First-principles data

r2SCAN run on LaScGa2Al2 (No. 164), (10-11)-oriented surface, outermost layer Sc, subsurface Ga and, on the other side, outermost layer Ga, subsurface Al finished: avg. surface energy γ_s = 1.23 J/m2, isotropic part of the mean tensile surface stress = 0.8 N/m
r2SCAN+U run on Na2NiCrF7 (Imma), (011) surface, ending in F (out of 3 F) over F and, on the other side, ending in 2 F (out of 3 F) over F finished: avg. surface energy γ_s = 0.60 J/m2, E_SS − E_V (filled surface states) = 1.07 eV, empty surface state depth below E_C = 0.20 eV, isotropic part of the mean tensile surface stress = 0.8 N/m
r2SCAN run on Pt2PdSn (No. 123), (001)-oriented surface, outermost layer PdSn, subsurface 2 Pt and, on the other side, outermost layer 2 Pt, subsurface PdSn finished: avg. surface energy γ_s = 1.77 J/m2, isotropic part of the mean tensile surface stress = 1.8 N/m
r2SCAN run on HfRh4Zn2Ga (No. 123), (001)-oriented surface, outermost layer ZnGa, subsurface 2 Rh and, on the other side, outermost layer 2 Rh, subsurface HfZn finished: avg. surface energy γ_s = 2.31 J/m2, isotropic part of the mean tensile surface stress = 0.5 N/m